DFT results

- α-cristobalite SiO2(101) with an F coverage of 4.9 nm⁻², ligand transfer F* + BBr3 → Br* + BFBr2, which hands Br to a top Si atom (originally bonded to 3 O and 1 F), 1.63 nm² cell: ωB97M-V//r2SCAN+rVV10 (remark: not checked against measurements) adsorption energy before reaction (negative if bound) -0.40 eV, ΔE_rxn (separated reactants → separated products) -0.14 eV, reaction energy before product desorption, relative to the separated reactants -0.51 eV, energy of the desorbed gaseous product relative to its adsorbed state 0.37 eV
- bare W(110), reaction C4H10O3P* + H2O → BuPO3H2 + OH* at a full inhibitor layer of butylphosphonic acid (bound by BuPO3H2 → PC4H10O3* + ½ H2; 5.4 per nm²), 1.48 nm² cell, gas at 10 Pa: transition-state theory on optB88-vdW//r2SCAN+rVV10 (remark: r2SCAN+rVV10 missed its lab check on layers' densities and losses) Arrhenius parameter Ea for the rate constant from the adsorbed state at 250 °C 1.06 eV, log10 of the rate constant from the adsorbed state in s⁻¹ at 250 °C 3.0, log10 of the reaction probability per impingement at T = 250 °C -13.7
- gaseous MoOBr4⁻, doublet, anion of: tetrabromooxomolybdenum: ωB97X-D3(BJ) Hirshfeld charge q(Mo) 0.57 e, Hirshfeld charge q(O) -0.29 e, net charge on each Br atom from Hirshfeld population analysis -0.32 e, Mo Hirshfeld spin population 0.86, O Hirshfeld spin population -0.04, per-atom Br Hirshfeld spin population 0.05
- BAs in F-43m, cubic, in tension along [100], other stresses relaxed: DFT (r2SCAN) minimum acoustic wave modulus ρv_min² (27.5% strain in tension) 4.8 GPa
- the transition state of the gas-phase ligand exchange NbBr5 + Si2H6 → NbHBr4 + SiH3SiH2Br, singlet path: ωB97X-D3(BJ) interatomic distance R(Nb-Br) of the cleaving bond 2.73 Å, Mayer bond order of the breaking Nb–Br bond 0.59, interatomic distance R(Si-H) of the cleaving bond 1.77 Å, Mayer bond order of the breaking Si–H bond 0.29, length of the developing niobium–hydrogen bond 1.77 Å, Mayer bond order of the forming Nb-H bond 0.60
- reaction MoH2(EtCp)2* + O* → MoH2(cyclo[C(CH2CH2)CHCHCHCH])(EtCp)* + OH* on Mo(110): harmonic transition-state theory on r2SCAN+rVV10//rev-vdW-DF2 (remark: the same calculation in rev-vdW-DF2 missed its lab check on barriers) log10 of the forward rate coefficient in s⁻¹ per surface site at 200 °C, for unit coverages of the reactants -10.9, log10 of the forward rate coefficient in s⁻¹ per surface site at 300 °C, for unit coverages of the reactants -6.8, log10 of the forward rate coefficient in s⁻¹ per surface site at 400 °C, for unit coverages of the reactants -3.9, lg(k_rev/s⁻¹) at 300 °C, site-normalised, unit coverages -0.9
- amorphous mixed oxide of indium, gallium and zinc in the atomic proportions 4:1:1, O atom (neighbours Zn at 1.98 Å (which has 4 O), In at 2.10 Å (5 O), Zn at 2.12 Å (5 O), In at 2.26 Å (6 O); 3.82 Å from the defect) at interstitial H (charge -1; as H on metal; nearest metals In at 1.8 Å, In at 2.0 Å, In at 2.4 Å, In at 3.2 Å and In at 3.6 Å): HSE06 ΔSCF on r2SCAN geometries (remark: not checked against measurements; a learned potential made the glass; the structure isn't a minimum in HSE06; usually not the lowest form at this charge; includes a lasting rearrangement of the glass; without the cell's charged background, about 0.2 eV higher per unit of positive charge) ΔEB(O 1s) with respect to the pristine-film O average -0.29 eV
- gaseous SiH, name: silylidyne radical: binary-encounter-Bethe (BEB) theory on Hartree-Fock orbitals with an ωB97M-V threshold (remark: not checked against measurements) Maxwellian-averaged ionization rate coefficient at an electron temperature of 2 eV 6.2e-16 m³/s, Maxwellian-averaged ionization rate coefficient at an electron temperature of 3 eV 3.3e-15 m³/s, Maxwellian-averaged ionization rate coefficient at an electron temperature of 5 eV 1.4e-14 m³/s, Maxwellian-averaged ionization rate coefficient at an electron temperature of 10 eV 5.2e-14 m³/s